Computed values

* GeSi10C in P3m1, Ga substitutional on Si (Ga_Si) (site 2 of 10), 1 of 40 replaced: DFT-HSE06 (remark: doubtful) total spin magnetic moment of the cell 0.500 Bohr magnetons, highest spin magnetic moment among all atomic sites 0.023 Bohr magnetons
* ThCd2 in P6/mmm, In substituting for Cd, 8.33% In: DFT-PBEsol mean density of states in a window of roughly ±0.4 eV centred on E_F 0.735 states/eV per atom